SevenNet-l3i5 (machine-learned potential) run on NaCrN₂ [I-42d, no. 122], ε_biax = +1.6% in the (001) plane finished: energy relative to the unstrained cell = 1.579 meV/atom, mean in-plane stress, positive in tension = 1.147 GPa
SevenNet-l3i5 (machine-learned potential) run on WRh3 [P63/mmc], +2% biaxial strain in the (0001) plane finished: energy relative to the unstrained cell = 14.34 meV/atom, mean in-plane stress, positive in tension = 7.506 GPa
DFT (PBEsol) run on LuBa2Cu3O6 [P4/mmm], -1.6% biaxial strain in the (001) plane finished: energy relative to the unstrained cell = 6.937 meV/atom, mean in-plane stress, positive in tension = -5.133 GPa
MEAM (force field) run on Fe₂CoNi₂ [I4mm, no. 107], -1.2% uniaxial strain parallel to [001] finished: energy relative to the unstrained cell = 0.682 meV/atom, uniaxial stress, positive in tension = -1.598 GPa
MACE-MPA-0 (machine-learned potential) run on GeSiO4 [C2], +1% biaxial strain in the (010) plane finished: energy relative to the unstrained cell = 0.897 meV/atom, mean in-plane stress, positive in tension = 0.863 GPa
DFT (LDA) run on Zn₂AsBr [P3m1, no. 156], ε_biax = -3% in the (11-20) plane finished: energy relative to the unstrained cell = 8.406 meV/atom, mean in-plane stress, positive in tension = -1.912 GPa
PBE+D3(BJ) run on HfZrCl8 [P2], +2.25% shear strain between [100] and [010] finished: energy relative to the unstrained cell = 0.450 meV/atom, shear stress = 0.241 GPa
Stillinger-Weber (force field) run on Cd₅HgS₃Te₃ [P3m1, no. 156], ε_biax = +1% in the (11-20) plane finished: energy relative to the unstrained cell = 1.573 meV/atom, mean in-plane stress, positive in tension = 0.872 GPa
PET-MAD-S 1.6+D3(BJ) (machine-learned potential) run on Mg₂GeO₄ [P-3m1, no. 164], +0.8% uniaxial strain parallel to [11-20] finished: energy relative to the unstrained cell = 0.318 meV/atom, uniaxial stress, positive in tension = 1.195 GPa
DFT (PBEsol) run on LaYAl₂O₆ [P4/mmm, no. 123], -1.6% uniaxial strain parallel to [001] finished: energy relative to the unstrained cell = 2.836 meV/atom, uniaxial stress, positive in tension = -5.442 GPa
MACE-MPA-0 (machine-learned potential) run on B₂TaNbO₈ [I-4m2, no. 119], uniaxial [110] strain of +2%, laterally clamped finished: energy relative to the unstrained cell = 3.337 meV/atom, uniaxial stress, positive in tension = 5.723 GPa
Stillinger-Weber (force field) run on zinc-blende ZnSe [F-43m], +1% biaxial strain in the (111) plane finished: energy relative to the unstrained cell = 1.608 meV/atom, mean in-plane stress, positive in tension = 1.163 GPa